Computed values

Crystal; Symmetry; Method; Remark; Highest phonon wavenumber at q = 0 (without LO–TO splitting) [cm-1]
SbSeH; #2; r2SCAN+rVV10; without LO-TO splitting; 4301